First-principles data

| Crystal | Symmetry | Case | Functional | Remark | Result |
|---|---|---|---|---|---|
| HfSnPtSe6 | R3 | +2.4% biaxial strain in the (0001) plane | r2SCAN+D3(BJ) | - | theoretical band gap 0.60 eV |
| GaAlNP | R3m | +1% biaxial strain in the (0001) plane | r2SCAN | - | energy relative to the unstrained cell 2.183 meV/atom; mean in-plane stress, positive in tension 2.278 GPa |
| FePt3B2 | Fmm2 | - | r2SCAN | - | net magnetic moment 0.51 μB/atom |
| Cd2ZnS2Te | Imm2 | - | Stillinger-Weber (force field) | - | shear modulus (Hill average) 32.85 GPa; Young's modulus (Hill average) 84.26 GPa; Poisson's ratio (Hill average) 0.282; longitudinal speed of sound in a polycrystal 4.587 km/s; transverse speed of sound in a polycrystal 2.526 km/s; elastic Debye temperature 283.3 K |
| In3BN4 | P-43m | - | r2SCAN | - | energy of mixing from BN and InN in the F-43m structure 327.6 meV/atom |
| Cd4SSe3 | Pm | +1.6% biaxial strain in the (001) plane | HSE06 | - | lattice constant a 7.122 Å; lattice constant b 4.370 Å; lattice constant c 7.330 Å; density 5.231 g/cm³; mean distance to the nearest neighbour 2.617 Å; shortest distance from S to its first shell of neighbours 2.567 Å |
| MgSc2C | R-3m | - | vdW-DF3-opt1 | - | density of states within about 0.2 eV of the Fermi level 0.787 states/eV per atom; mean Fermi velocity 2.555 10⁵ m/s |
| NbAs | I41md | +2.4% biaxial strain in the (100) plane | rev-vdW-DF2 | - | energy relative to the unstrained cell 14.46 meV/atom; mean in-plane stress, positive in tension 5.341 GPa |
| Cd5S3Se2 | I-4m2 | - | PBEsol | - | volume 26.0 Å³/atom |
| BaSr2CaO4 | P4/mmm | - | PBEsol | - | hole mass (harmonic mean over directions) 0.810 m_e; shear modulus (Hill average) 53.72 GPa; Young's modulus (Hill average) 134.8 GPa; highest zone-centre vibration of the computed cell 331.9 cm⁻¹; Poisson's ratio (Hill average) 0.255; longitudinal speed of sound in a polycrystal 5.699 km/s |
| ordered In0.75Ga0.25Te | Cmcm | - | r2SCAN | doubtful: the gap is so narrow that the bands may be inverted | mean electron effective mass 0.17 m_e |
| ordered Cd0.2Zn0.8S0.2Se0.8 | I-4m2 | - | HSE06 | - | theoretical smallest direct gap 2.159 eV |
| ordered Pb2HgSe2.5Te0.5 | P-3m1 | - | PBEsol | - | formation energy -0.38 eV/atom |
| Zn3WN4 | I-42m | - | HSE06 | - | lowest optical phonon at the zone centre (negative if imaginary) 149.6 cm⁻¹ |
| HfGeO4 | C2/m | - | r2SCAN | without LO-TO splitting | highest zone-center phonon frequency 936 cm-1 |
| ordered GeS0.5SeTe0.5 | P3m1 | - | r2SCAN+rVV10 | - | lattice constant a 3.574 Å; lattice constant c 12.62 Å; density 5.506 g/cm³; mean distance to the nearest neighbour 2.566 Å |